- Na5HBr3F (Cm): SevenNet-l3i5 (machine-learned potential) (remark: without LO-TO splitting) highest optical phonon frequency at Γ 701 cm-1